Sn2GeAs4 (Pc); r2SCAN+rVV10; E_form 0.0 eV per atom
BeAl2O4 (Pnma); hybrid DFT (HSE06); total magnetic moment per atom 0.0 Bohr magnetons per atom
Nb2MoTe4 (#176); r2SCAN+rVV10; average volume per atom 26 Å³ per atom
(112) NdFeO3 perovskite surface; DFT (r2SCAN); E_surf 1.2 J m-2
CrSi2 (Fddd), (311) surface, no spin; DFT (r2SCAN); E_surf 1.9 J m-2
LaAl2 (#191); DFT (r2SCAN); E_form -0.5 eV per atom; vs experiment: LaAl2 (Fd-3m): formation enthalpy = -36.1 kcal/mol, or -0.522 eV/atom (298 K)
Mn2InTiTe5 (#123); r2SCAN+rVV10; largest atomic magnetic moment 4.16 μ_B; volume magnetization μ0M 0.00 T; spin polarization ratio at the Fermi energy (absolute value) 0.00 %; FM stabilisation energy against the most favourable competing order -41 meV per magnetic atom
NiNb2O6 (#136); r2SCAN+U; ρ 5.55 g/cm3; formation energy with respect to competing phases 30 meV atom⁻¹
IrPtSnSiSb (P21); r2SCAN+rVV10; average volume per atom 19 Å³ per atom
Ru2SiO7 (C2221); r2SCAN+rVV10; total magnetic moment per atom 0.0 Bohr magnetons per atom
NaTlRhMo2O3(PO4)3 (#11); r2SCAN+U; bulk elastic modulus 128 GPa
ScC3Bi4 (#156); r2SCAN+rVV10; average volume per atom 23 Å³ per atom
Ni2Rh2O5 (#12); r2SCAN+U; average volume per atom 11 Å³ per atom
YNb2Al4 (I4/mmm); DFT (r2SCAN); shear modulus 82 GPa; E 200 GPa
NbV4Ga3 (Im-3m); DFT (r2SCAN); largest atomic magnetic moment 1.99 μ_B; volume magnetization μ0M 0.00 T; spin polarization ratio at the Fermi energy (absolute value) 0.00 %; FM stabilisation energy against the most favourable competing order -199 meV per magnetic atom
Ti3Nb3CdGa (#146); r2SCAN+rVV10; shear modulus 55 GPa; E 147 GPa
MgSc2WTe6 (#2); r2SCAN+rVV10; E_form -0.9 eV per atom
(20-1) AlWO4 surface (#12); DFT (r2SCAN); IP 5.7 eV
Sr2MnTc3O9 (#62); r2SCAN+U; shear modulus 83 GPa; E 217 GPa
NiAuNO5 (#2); r2SCAN+rVV10; ρ 5.93 g/cm3; formation energy with respect to competing phases 69 meV atom⁻¹; E_coh 3.94 eV per atom; density of states at the Fermi level 0.11 per eV per atom
ZnMn4O5 (I-4), (210) surface; DFT (r2SCAN); E_surf 1.1 J m-2
CaMnTi2O6 (#105); r2SCAN+U; average volume per atom 11 Å³ per atom
LiFe2Ga4 (#139); DFT (r2SCAN); total magnetic moment per atom 0.0 Bohr magnetons per atom
Mg2NbN3 (#136); DFT (r2SCAN); average volume per atom 16 Å³ per atom
ScGe3As5 (#156); r2SCAN+rVV10; average volume per atom 23 Å³ per atom
TiCu3Si3 (#63); DFT (r2SCAN); ρ 6.01 g/cm3; formation energy with respect to competing phases 59 meV atom⁻¹; E_coh 4.56 eV per atom; density of states at the Fermi level 0.29 per eV per atom
Ca2LaGaS5 (#62); DFT (r2SCAN); ρ 3.60 g/cm3; E_coh 4.87 eV per atom
Tl2MoSe4 (#62); DFT (r2SCAN); total magnetic moment per atom 0.0 Bohr magnetons per atom
Ca2FeCu2ZnAs4 (P3m1); DFT (r2SCAN); total magnetic moment per atom 0.0 Bohr magnetons per atom
Y2ZnGeO6 (#33); DFT (r2SCAN); average volume per atom 13 Å³ per atom
Nb2Te5 (P-3m1); r2SCAN+rVV10; total magnetic moment per atom 0.0 Bohr magnetons per atom
(001) Os3CuAl6 surface (#123), another termination; DFT (r2SCAN); E_surf 1.9 J m-2